Calculated properties

O_i in amorphous InGaZnO₄ with a low mass density of 4.75 g/cm³, at a site where it rests at charge 0 as a peroxide ion, with O bonded to Zn at 2.01 Å, In at 2.25 Å, and O bonded to Ga at 1.90 Å, In at 2.27 Å; HSE06 (remark: a learned potential made the glass; not checked against measurements, and a related check on crystals missed; the RPA puts such levels lower in energy; one site in one model); (-2/0) charge transition level below the CBM: 0.99 eV